Computed values

## NiPtRhRu [I-4m2]
DFT-r2SCAN results
ρ × λ (worst axis): 13.0 ×10⁻¹⁶ Ω m²

## Cr2PaIO8 [Cmmm]
DFT-r2SCAN results
magnetic moment: 0.00 μB per atom

## Pd4TaZr [Cmmm]
DFT-r2SCAN results
closest Pd–Pd contact distance: 2.74 Å
closest Ta–Pd contact distance: 2.76 Å
closest Zr–Pd contact distance: 2.77 Å

## Ag2Cl6NaSb [R3]
r2SCAN+rVV10 results
formation enthalpy: -1.10 eV per atom

## BaO2Pt [Cmcm]
r2SCAN shifted to the HSE06 gap results
real part of the refractive index for E ∥ a at 589 nm: 2.27
refractive index n along [010] at λ = 589 nm: 2.22
nc(589 nm): 2.95

## PSe3Sn4 [P2/c]
r2SCAN+rVV10 results
5s-projected electron count per Sn site in the occupied bands: 1.8
band center ε_5s − EF of occupied Sn states: -6.13 eV
5p-projected electron count per Sn site in the occupied bands: 1.9
3p-projected electron count per P site in the occupied bands: 3.7
band center ε_3p − EF of occupied P states: -3.30 eV
4p-projected electron count per Se site in the occupied bands: 4.5

## GaIn2Mg6 [P-62m]
DFT-r2SCAN results
ε2^inter(0.5 eV): 46
ε2^inter(0.75 eV): 43
ε2^inter(1 eV): 38
ε2^inter(1.25 eV): 38
ε2^inter(1.5 eV): 62
ε2^inter(2 eV): 42

## BiCuHf3 [C2/m]
DFT-r2SCAN results
DOS at EF with SOC: 0.77 per eV per atom

## BiMgMnO6 [P-1]
DFT-r2SCAN results
magnetic moment: 0.11 μB per atom

## CsH2KPd [I4mm]
DFT-r2SCAN results
avg. Bader charge (Cs): 0.73 e
avg. Bader charge (K): 0.79 e
avg. Bader charge (Pd): -0.53 e
avg. Bader charge (H): -0.49 e

## Sr2AuIn2 [C2/m]
DFT-r2SCAN results
reflectance at 450 nm: 43 %
reflectance at 550 nm: 55 %
reflectance at 633 nm: 53 %
reflectance at 650 nm: 53 %

## Ba3Sr3As4P2 [P-62m]
r2SCAN+rVV10 results
effective hole mass parallel to the ab plane: 1.1 m₀
hole mass parallel to the c-axis: 0.49 m₀